DFT results

compound & symmetry & system & method & remark & result \\
\hline
Al$_7$BN$_8$ & Cm & cadmium-for-boron substitution, alloy with ordered site occupancies & DFT-HSE06 & - & nearest-neighbour distance d$_{NN}$ of Cd (neighbour: N), charge +1 2.14 Å; Cd displacement from the ideal lattice site, charge state +1 0.19 Å; nearest-neighbour distance d$_{NN}$ of Cd (neighbour: N), charge 0 2.17 Å; Cd displacement from the ideal lattice site, charge state 0 0.16 Å; nearest-neighbour distance d$_{NN}$ of Cd (neighbour: N), charge -1 2.18 Å; Cd displacement from the ideal lattice site, charge state -1 0.08 Å \\
amorphous In-Ga-Zn-O (In:Ga:Zn = 4:1:1) & - & O atom (bonded to 3 In and 1 Zn; 2.96 Å from the defect) at interstitial H (charge +1; as a hydroxyl; nearest metals Zn at 2.3 Å, Ga at 2.5 Å, In at 2.6 Å, In at 3.4 Å and In at 3.4 Å) & DFT-r2SCAN & such values missed their lab check; a learned potential made the glass; includes a lasting rearrangement of the glass & C_Q (e²qQ/h) of ¹⁷O 3.30 MHz; quadrupolar asymmetry 0.89 \\
amorphous In-Zn-O with In:Zn = 2:1 & - & In atom (bonded to 6 O at 2.08 to 2.32 Å), pristine structure from quench run 5 & HSE06 on r²SCAN geometries & such values missed their lab check, which had only other elements; a learned potential made the glass & ¹¹⁵In NQCC (C_Q) -208 MHz \\
the aqueous cleavage of the Si-N bond of SiH(OH)2-NHSiH3 (a cluster model of silicon nitride) by F⁻ with NH4⁺ & - & 3 further explicit waters, etchant at 1 mol/L, its parts already together, associative path & B3LYP-D4/C-PCM & this method missed its lab check; ωB97M-V's Si-N barriers are far below those from measured etch rates & free-energy increase ΔG at 25 °C between the two states identified by ωB97M-V as setting the barrier 65.2 kJ/mol \\
Ge(111) whose outermost Ge atoms each hold one H & - & reaction Ge-H* + WF6 → Ge-WF5* + HF (ligand exchange on a hydrogen-ended surface), lateral cell area of 1.25 nm² & RPBE//r²SCAN+rVV10 & not checked against measurements & E$_a$ (relative to the adsorbed state) 2.14 eV; E$_{TS}$ − E(separated reactants) 2.22 eV; reverse activation energy from the adsorbed products 0.54 eV; overall kinetic barrier for reaction and desorption (largest cumulative climb between any state and a later one) 2.22 eV \\
Rh monomer on Au(100) & - & - & transition-state theory on r²SCAN+rVV10 & this method missed its lab check on barriers; the adatom is metastable, as it's lower once it enters or rearranges the surface; functionals disagree on its spin; the prefactor is assumed, and may be tenfold off & adatom-surface atom exchange rate per path at 25 °C 5.4e+07 s⁻¹; adatom-surface atom exchange rate per path at 100 °C 5e+08 s⁻¹; adatom-surface atom exchange rate per path at 250 °C 6.4e+09 s⁻¹; adatom-surface atom exchange rate per path at 400 °C 2.6e+10 s⁻¹ \\
loss of one Cl atom from adsorbed RhCl3 to the Rh(111) surface, leaving RhCl2* and Cl*, at a CO precoverage of 9.9 per nm² & - & slab area 1.01 × 10⁻¹⁴ cm² per cell & optB88-vdW//rev-vdW-DF2 & the same calculation in rev-vdW-DF2 missed its lab check on clean surfaces' barriers; the clean surface's value is doubtful & coverage-induced shift of the transition-state energy from its clean-surface value, both relative to the gas phase 3.19 eV \\
monoclinic ZrO$_2$ & P2$_1$/c & yttrium-for-zirconium substitution, charge 0, spin 1/2, about C1 symmetry, nucleus: Zr with 7 O at 2.05 to 2.25 Å, 2.17 Å from the atom with the most spin & PBEsol on HSE06 geometries & a lower, rearranged state exists; the isotropic part lacks core polarization & Zr-91 spin-dipolar hyperfine constant A$_{dip}$ (A∥ = A$_{iso}$ + 2A_dip) 0.31 MHz \\
diamond cubic Si & Fd-3m & C on Si's site next to S on Si's site, in its lowest form at each charge & DFT-r2SCAN & - & relaxation volume in charge state 0 -18.6 Å3; biaxial strain coefficient of the formation energy, (001) plane, tensile strain positive, charge state q = 0 142 meV/%; dE_f/dε for uniaxial stress ∥ [110] (ε > 0 in tension, q = 0, min. over orientations) -11 meV/%; highest slope of formation energy vs. tensile strain among defect orientations, uniaxial stress along [110], charge 0 145 meV/% \\
bare (0001) surface of β-Si$_3$N$_4$ in a reconstructed form & - & one impact of a neutral 5 eV O atom, along the surface normal, targeted 0.1 Å off the highest Si atom, path 0.10 Å from Si (0.6 Å below the top) and 1.66 Å from N (at the top), 0 K slab, depth zero at the host's highest atom, positive downward & r²SCAN molecular dynamics & the total energy wasn't well conserved; one trajectory, not a mean & increase in potential energy at t = 54.3 fs 1.18 eV; increase in potential energy at t = 71.3 fs 1.14 eV; increase in potential energy at t = 102.8 fs 1.49 eV; increase in potential energy at t = 124.3 fs 0.54 eV; increase in potential energy at t = 186.3 fs 0.26 eV; increase in potential energy at t = 228.4 fs -0.71 eV \\
CdTe & - & zirconium-for-cadmium substitution & r²SCAN+rVV10 & - & nearest-neighbour distance d$_{NN}$ of Zr (neighbour: Te), charge +1 2.84 Å; Zr displacement from the ideal lattice site, charge state +1 0.08 Å; nearest-neighbour distance d$_{NN}$ of Zr (neighbour: Te), charge 0 2.86 Å; Zr displacement from the ideal lattice site, charge state 0 0.05 Å \\
Ni adatom on freestanding monolayer 2H-WS$_2$ under 4% biaxial tensile strain & - & - & rev-vdW-DF2 & - & charge state with the lowest formation energy at midgap E$_F$ 0.00 e \\